clean Pt(111) vs. amorphous SiO2 with 4.1 OH/nm², initial uptake of tetraisopropoxohafnium with no inhibitor, precursor at 10 Pa by transition-state theory on r2SCAN+rVV10 (no better than guessing on published processes) (remark: this method missed its lab check on sticking probabilities; first steps on ideal surfaces, not a film's selectivity; one patch of a glass that a learned potential made; the slab has a lower form; this approach missed its lab check on selectivity; uptake on Pt(111) may be too high) → base-10 logarithm of the uptake rate on Pt(111) relative to SiO2 at 150 °C 0.0, base-10 logarithm of the uptake rate on Pt(111) relative to SiO2 at 250 °C 0.0, base-10 logarithm of the uptake rate on Pt(111) relative to SiO2 at 350 °C 0.0